{"compound": "KFe₃O₅ (potassium iron oxide)", "space_group": "R32, #155", "method": "r²SCAN", "calculated minimum direct band gap [eV]": 1.56}
{"compound": "Cs2MnF5", "space_group": "P4/mmm", "method": "r2SCAN+U+rVV10", "maximum local magnetic moment [Bohr magnetons]": 3.28, "μ0M [T]": 0.00, "min(E_non-FM) − EFM [meV per magnetic atom]": -39}
{"compound": "Mg₂Ni₅In₃ intermetallic", "space_group": "R3̄m, #166", "method": "r²SCAN", "volumetric mass density [g/cc]": 7.87, "energy relative to competing phases [meV atom⁻¹]": 28, "cohesive energy [eV per atom]": 3.56, "electronic density of states at the Fermi level N(EF) [per eV per atom]": 0.55}
{"compound": "PI4Cl3", "space_group": "P-1", "method": "r2SCAN+D4", "volumetric mass density [g/cc]": 3.45}
{"compound": "Ba₃Zr₄SnO₁₂ (barium zirconium tin oxide)", "space_group": "R3m, #160", "method": "r²SCAN", "calculated bandgap energy [eV]": 3.36}
{"compound": "α-NaAlO2", "space_group": "R-3m", "method": "HSE", "calculated bandgap energy [eV]": 6.90}
{"compound": "ZrNbBe₄ intermetallic", "space_group": "F4̄3m, #216", "method": "r²SCAN", "G [GPa]": 101, "E [GPa]": 241}
{"compound": "Na₂HgO₂ (sodium mercury oxide)", "space_group": "I4/mmm, #139", "method": "r²SCAN", "total magnetic moment per atom [Bohr magnetons per atom]": 0.00}
{"compound": "Sr₃Cu₂O₇ (strontium copper oxide)", "space_group": "I4/mmm, #139", "method": "r²SCAN", "G [GPa]": 68, "E [GPa]": 174}
{"compound": "CoF₂·2H₂O", "space_group": "C2/m, #12", "method": "r2SCAN+rVV10", "total magnetic moment per atom [Bohr magnetons per atom]": 0.00}
{"compound": "CrTi₂F₉ (chromium titanium fluoride)", "space_group": "C2, #5", "method": "r2SCAN+U+rVV10", "maximum local magnetic moment [Bohr magnetons]": 2.37, "μ0M [T]": 0.07, "min(E_non-FM) − EFM [meV per magnetic atom]": -19}
{"compound": "NaAlTe₂ (sodium aluminum telluride)", "space_group": "I4/mcm, #140", "method": "HSE", "calculated bandgap energy [eV]": 2.02}